Computed values

| Crystal | Space group | System | Functional | Remark | Result | measured |
|---|---|---|---|---|---|---|
| RhCoNi4Al6 | Pmm2 | Au dopant on a Ni site (AuNi) (site 4 of 4), 1 out of 8 | GGA-PBEsol | - | substitutional energy 1.01 eV | - |
| Ag2CdGeS4 | Pmn2_1 | Se dopant on a S site (SeS) (site 2 of 3), 1 out of 16 | DD-RSH-CAM | - | theoretical maximum gap around the Fermi energy 2.069 eV; theoretical energy gap between occupied and unoccupied states 2.069 eV | undoped Ag2CdGeS4 (orthorhombic, Pna2_1, Pna21): band gap = 2.32 eV |
| BaPdGa6 | P4/mmm | neutral vacant Ga site (VGa) (next to 5 Ga), 32-atom supercell | r²SCAN | - | electronic density of states near the Fermi level (within about 0.4 eV) 0.353 states/eV per atom | - |
| hexagonal lanthana | - | vanadium dopant on a La site, 1 out of 18 | DSH | - | theoretical energy gap between occupied and unoccupied states 5.221 eV; net spin magnetization integrated over the cell 2 μ_B; largest local magnetic moment (spin contribution) 1.506 μ_B | - |
| LaV2Si2C | P4/mmm | Ge dopant on a Si site (Ge_Si), 1 out of 8 | OFR2 | doubtful: it includes the strain energy of another functional's geometry | substitutional energy 0.05 eV | - |
| Cd2In2O5 | R3m | - | r²SCAN | - | volume per atom 14.7 Å³/atom | - |
| CeNi2Ge2(100) surface | I4/mmm | 6.1 Å thick layer | GGA-PBEsol | - | electronic density of states near the Fermi level (within about 0.2 eV) 2.512 states/eV per atom; spin polarization around the Fermi energy 58.30 %; largest local magnetic moment (spin contribution) 0.702 μ_B | - |
| Cr2Hf2C3 | P-1 | Co substituting for Cr, 1 in 10 | r²SCAN | doubtful: it includes the strain energy of another functional's geometry | substitutional energy 0.60 eV | - |
| Ca2Cu4PtGe3 | C222 | Al dopant on a Ge site (AlGe) (4-fold site), 1 out of 9 | r²SCAN | - | substitutional energy -0.55 eV | - |
| NbTi3O8 | C2/m | neutral vacant O site (VO) (site 2 of 3), 36-atom simulation cell, with respect to the elemental phases | MACE-MPA-0 (machine-learned potential) | - | energy of formation 5.13 eV | - |
| La5Sn3Br | P6_3/mcm | neutral vacant Br site (VBr), 36-atom supercell | r²SCAN | - | electronic density of states near the Fermi level (within about 0.4 eV) 0.818 states/eV per atom | - |
| In4Al3As4Sb3 | Imm2 | neutral vacant Al site (VAl) (site 1 of 3), 28-atom simulation cell, with respect to the elemental phases | SevenNet-l3i5 (machine-learned potential) | - | energy of formation 1.76 eV | - |
| TaAu4(110) surface | I4/mmm | 8.2 Å thick layer | HSE06 | - | work function 4.64 eV | - |
| ZrAuIn(110) surface | F-43m | 11.3 Å thick layer | r2SCAN+SOC | - | work function 4.15 eV | - |
| NbMoCoAl9 | P312 | Ga dopant on an Al site (GaAl) (site 3 of 4), 1 out of 27 | r2SCAN+SOC | - | substitutional energy 0.40 eV | - |
| Ba3ZrTa2O9 | P4/mmm | neutral Zr self-interstitial (Zr_i), 30-atom supercell | r²SCAN | - | electronic density of states near the Fermi level (within about 0.4 eV) 0.249 states/eV per atom | - |